First-principles data

Si₄C₃Ge (space group P3m1) was studied in rev-vdW-DF2, where its formation energy equals 0.03 eV per atom.
Within PBEsol+D3, Hg₄STe₃ (space group Pmm2) is found to have a formation energy of -0.13 eV per atom.
antimony tribromide (space group C2/m) was studied in PBE+D3(BJ), where its mean distance from the Sb site to its 6 nearest neighbours equals 2.829 Å.
Within PBEsol, MoCaSr₂O₆ (space group Fm3̄m) (P = 1.5 GPa) is found to have a lowest optical phonon at the zone centre (negative if imaginary) of -186.9 cm⁻¹.
Cr2SiO4 (space group Fddd) (-1.5% uniaxial strain along [001]) was studied in LDA, where its magnetic moment equals 0.00 μB per atom.
Within r2SCAN+rVV10, TaNbCSi (space group R3m) is found to have a density of states within about 0.2 eV of the Fermi level of 0.651 states/eV per atom and a mean Fermi velocity of 5.145 10⁵ m/s.
Within LDA, SiCO₄ (space group Cmmm) (remark: doubtful) is found to have a hole mass (harmonic mean over directions) of 1.600 m_e.
Within LDA, CsAgO (space group I4/mmm) (started as I4/m) is found to have an energy relative to the I4/mmm structure of 0.00 meV/atom.